Simulation summary

HSE predicts that tetragonal ScLa2O2 (space group I4/mmm) has a computed E_g of 0.0 eV.

evGW0@r2SCAN predicts that orthorhombic carbon ditelluride (space group Pbcn) (pressurized to 0.5 GPa) has a computed E_g of 1.7 eV.

HSE gives monoclinic SnAg2BaSSe3 (space group Cm) a computed E_g of 0.8 eV.

HSE predicts that orthorhombic Ni5Zn (space group Cmmm) ([100] axis strained uniaxially by -3%) has a computed E_g of 0.0 eV.

PBEsol0 gives orthorhombic CdCu2SiS4 (space group Pmn2_1) (+1.5% isotropic strain within the (010) plane) a computed E_g of 2.9 eV. When unstrained CdCu2SiS4 (orthorhombic, Pmn21) is measured, the band gap is 2.45 eV.

r²SCAN gives trigonal ordered GaAs0.5Sb0.5 (space group P3m1) (keeping the Ga2PSb lattice) a computed E_g of 0.0 eV. Experimentally, unstrained GaAs0.5Sb0.5 (alloy, F-43m) has a band gap of 0.81 eV.

GW (G0W0 from HSE06) gives ZrSeTe (space group I212121) (+1% uniaxial strain along [010]) a computed E_g of 2.3 eV.

LDA+SOC predicts that trigonal FeYI (space group P-3m1) has a computed E_g of 0.0 eV.

rMS-RPBEl predicts that tetragonal HgTa8 (space group I4/mmm) has a computed E_g of 0.0 eV.

HSE06+D3(BJ) predicts that V3Se2Te4 (space group P3m1) (on the lattice of Mo3Se2Te4) has a computed E_g of 0.0 eV.

GGA-PBEsol gives tetragonal Co4Y2Si3P (space group P4mm) ([110] axis strained uniaxially by +1%) a computed E_g of 0.0 eV.

HSE06+D3(BJ) predicts that trigonal ordered Hf0.75Zr0.25SSe (space group P-3m1) has a computed E_g of 0.9 eV.